{"formula": "Y2PtSe4", "sg": "No. 14", "xc": "r2SCAN+rVV10", "volume [Å³ per atom]": 22.7}
{"formula": "LaNbF7", "sg": "No. 14", "xc": "r2SCAN+rVV10", "volume [Å³ per atom]": 12.9}
{"formula": "Mn9CoGe4", "sg": "No. 23", "xc": "r²SCAN", "volume [Å³ per atom]": 13.9}
{"formula": "CoPd3Zn4", "sg": "Im-3m", "case": "no spin", "xc": "r²SCAN", "volume [Å³ per atom]": 13.3}